Simulation summary

1. *MoCl₄ + *Si → *MoCl₃ + *SiCl on MoSi₂(110), tetragonal, Mo/Si-terminated: r2SCAN+rVV10//rev-vdW-DF2 (remark: this method puts whole depositions too far uphill) reaction energy (each species adsorbed separately) 0.67 eV
2. reaction Hf(N(CH3)2)3(NH3)* → Hf(N(CH3)2)2(NH3)* + N(CH3)2* on Hf/N-terminated HfN(100): RPBE//rev-vdW-DF2 (remark: this method puts whole depositions too far uphill) reaction energy (each species adsorbed separately) -0.86 eV
3. the reaction CHC(O)CC(O)O* → CHC(O)CCO* + O* on Ir(100): r2SCAN+rVV10//rev-vdW-DF2 (remark: not checked against measurements) reaction energy (each species adsorbed separately) 0.43 eV
4. CNH₂* → NH₂* + C* on the (101) facet of θ-CuAl₂, Al/Cu-terminated: optB88-vdW//rev-vdW-DF2 (remark: not checked against measurements; the surface itself rearranges) reaction energy (each species adsorbed separately) -0.82 eV
5. CH₃CH(CH₃)NCCH₃(a) → CH₃C(CH₃)NCCH₃(a) + H(a) on the Al-terminated (101̄1) face of Ni₂Al₃: rev-vdW-DF2 (remark: not checked against measurements) reaction energy (each species adsorbed separately) 0.39 eV
6. amorphous GeSe2, reaction Se-Se + H2S → Se-SH + H-Se of one molecule with one Se-Se bond, at one 2.36 Å bond picked as typical, with the attacked Se bonded to 1 Ge and 1 Se, and the leaving Se to 1 Se and 1 Ge at an angle of 101° to the bond: r2SCAN+rVV10 (remark: this method missed its lab check on reaction energies; a learned potential made the glass) reaction energy (from the free gas and the empty glass, negative if favourable) 0.23 eV
7. (100) silicon with a 2×1 dimer reconstruction and every dimer atom singly H-terminated, etch step (*Si)2(*SiH)SiH + Br(g) → (*Si)2(*SiH)Si• + HBr(g) (Br• taking H), 1.18 nm² cell: RPBE//r2SCAN+rVV10 (remark: not checked against measurements; the product is barely a minimum; without the halogen atom's spin-orbit coupling) reaction energy (from the separated reactants to the adsorbed products, before desorption) -0.57 eV
8. the reaction N2O* → NO* + N* on Ru(0001) precovered with 1.9 (MeCp) per nm², 1.59 nm² cell: RPBE//rev-vdW-DF2 (remark: not checked against measurements) reaction energy (each species adsorbed separately) -2.23 eV
9. reaction CH3OH* → CH3* + OH* on Rh(111) precovered with 1.9 (MeCp) per nm², 1.57 nm² cell: r2SCAN+rVV10//rev-vdW-DF2 (remark: not checked against measurements; the slab's lower magnetic state isn't used) reaction energy (each species adsorbed separately) -0.40 eV
10. CH₃OH* dissociation to CH₃* + OH* on Mo(110) with 2.3 acac/nm² preadsorbed, 1.75 nm² cell, acac: acetylacetonate: r2SCAN+rVV10//rev-vdW-DF2 (remark: not checked against measurements; the layer rearranges into a lower form than its reference; the layer has a lower arrangement that the search missed) reaction energy (each species adsorbed separately) -1.83 eV
11. reaction Pt(CH3)(cod)* → Pt(cod)* + CH3* on Pt(111), cod: 1,5-cyclooctadiene: rev-vdW-DF2 (remark: this method puts whole depositions too far uphill) reaction energy (each species adsorbed separately) -0.84 eV
12. the reaction CHCHCHCCH* → CHCCH* + C2H2* on Co/Si-terminated CoSi2(110): rev-vdW-DF2 (remark: not checked against measurements) reaction energy (each species adsorbed separately) 0.77 eV
13. amorphous SiO₂ with a surface OH density of 4.1 nm⁻², reaction (O)2AlCl* + H2O → (O)2Al(OH)* + HCl (co-reactant's ligand exchange; following O-H* + AlCl3 → O-AlCl2* + HCl and then O-H* + O-AlCl2* → (O)2AlCl* + HCl; the grafted Al is bonded to two O and one OH of the surface), 1.45 nm² cell: HSE06-D3(BJ)//r2SCAN+rVV10 with a CCSD(T) cluster correction (remark: not checked against measurements; one patch of a glass that a learned potential made) reaction energy (from the separated reactants to the separated products) 0.51 eV, reaction energy (from the separated reactants to the adsorbed products, before desorption) 0.25 eV, desorption energy of the gaseous product 0.26 eV
14. hydrogenated silicon-rich silicon nitride (SRN, a-SiN:H, H atomic fraction 13%) represented by Si₅₂N₅₆H₁₆, reaction Si-Si + HCl → Si-Cl + H-Si of one molecule with one Si-Si bond, mean over 3 typical bonds: r2SCAN+rVV10 (remark: this method missed its lab check on reaction energies; the glass is a bond-switching model; many such bonds gave no path; at some sites the attacked bond doesn't fully break) reaction energy (from the free gas and the empty glass, negative if favourable) 0.83 eV
15. reaction Zr(CH3)2Cp2* → Zr(CH3)2(Cp)* + (Cp)* on Al-terminated D023-ZrAl3(110): rev-vdW-DF2 (remark: this method puts whole depositions too far uphill) reaction energy (each species adsorbed separately) -0.79 eV
16. COOH* dissociation into CO* and OH* on the Si/Ti-terminated Ti₅Si₃(0001) surface: rev-vdW-DF2 (remark: not checked against measurements; the program warned about an electronic state) reaction energy (each species adsorbed separately) -2.24 eV